Simulation summary

crystal	symmetry	theory	modulus of rigidity [GPa]	Young's modulus [GPa]
B4CTiV2	P63/mmc, #194	r²SCAN	218.3	519
B2BeNa2O5	C2/c, #15	r²SCAN	34	86
HfReTc3Zr	R3m, #160	r²SCAN	31	89
tetragonal As2BaNi2	I4/mmm, #139	r²SCAN	29	76
AlGdSi	I41md, #109	GGA-PBE	56	137
K2AuAs	P-3m1	r2SCAN+rVV10	6	17
ordered ZrTe0.5Se0.5	R3m, #160	r²SCAN	48	124
AlMn2NaO6	C2/m, #12	r2SCAN+rVV10	52	128